Simulation summary

Within HSE12s, monoclinic Cu5 Ge1(100) surface in C2/m, no. 12 (7.6 Å slab) (remark: doubtful: it includes the strain energy of another functional's geometry) is found to have a surface formation energy of 1.26 J m-2.

Within DFT-r2SCAN, a (001) film of Mg1 Sn1 Zr1 (thickness ≈ 8 Å, indices referred to the ordered cell) is found to have a N(E) within ~0.2 eV of E_F of 0.673 states/eV per atom.

The (11-20) surface of Ca2Ni3CuSi2 in P3m1 (7.9 Å film) was studied in DFT-PBEsol (remark: doubtful), where its N(E) within ~0.2 eV of E_F equals 0.692 states/eV per atom.

Within DFT-HSE06, tetragonal Cs2 F4 V1(001) surface in I4/mmm, no. 139 (14.6 Å slab) (remark: not the ground state) is found to have a largest single-site spin moment (m_max) of 2.432 Bohr magnetons.